DFT results

CuInO2 [P3m1], -0.75% biaxial strain in the (0001) plane | PBEsol+U | density of states within about 0.2 eV of the Fermi level 0.371 states/eV per atom | mean Fermi velocity 1.914 10⁵ m/s
trigonal NbBiCl [P3m1] | optB88-vdW | density of states within about 0.2 eV of the Fermi level 0.600 states/eV per atom | mean Fermi velocity 4.102 10⁵ m/s